Calculated properties

According to LAK, Hf3MoTi2N6 (C2/m, monoclinic) (remark: doubtful: it includes the strain energy of another functional's geometry) has a ΔH_f of -1.57 eV/atom.
According to DFT-PBEsol, ZrSi3C2Ge2 (Cmm2, orthorhombic) (at a pressure of 5 GPa) has a near-Fermi-level density of states (DOS, window half-width ≈ 0.2 eV) of 0.234 states/eV per atom.
At the PET-MAD-S 1.6 (machine-learned potential) level, LuNbN2F2 (P-4m2, tetragonal) shows a ΔH_f of -2.43 eV/atom.
At the PBE+D3 level, Sb2O2BrI (P4mm, tetragonal) shows a lowest Γ-point phonon frequency excluding acoustic modes (imaginary reported as negative) of 23.27 1/cm.
At the rev-vdW-DF2 level, BaMnAsCl (Cm) (+1.2% biaxial strain in the (001) plane) shows a lattice constant a of 7.540 Å, a cell parameter along the b axis of 4.451 Å, a length of lattice vector c of 6.978 Å, a D_calc of 4.292 g/cm^3, a nearest-neighbor distance averaged over all atoms of 2.661 Å and a shortest As nearest-neighbour distance of 2.578 Å.
According to DFT-PBEsol, LiV2O4 spinel (-3% uniaxial deformation along [001]) has a near-Fermi-level density of states (DOS, window half-width ≈ 0.4 eV) of 0.645 states/eV per atom, a spin polarisation of the electronic states near the Fermi level of 61.54 %, a maximum spin magnetic moment on a single atom of 0.922 μ_B, an elastic strain energy of 3.944 meV per atom and an axial stress under uniaxial loading (tensile positive) of -4.109 GPa.
According to DFT-PBEsol, HfMoO5 (C2) (at 4 GPa) has a lattice constant a of 12.79 Å, a cell parameter along the b axis of 4.806 Å, a length of lattice vector c of 5.504 Å, a D_calc of 7.168 g/cm^3, a nearest-neighbor distance averaged over all atoms of 1.871 Å and a shortest O nearest-neighbour distance of 1.755 Å.
At the WC level, KLaIrO4 (I4mm) (remark: doubtful: it includes the strain energy of another functional's geometry) shows a ΔH_f of -1.89 eV/atom.